Calculations on Ba₃Sr₂SnS₆ (C2) with GAM (remark: doubtful) yield a hole mass (harmonic mean over directions) of 1.549 m_e.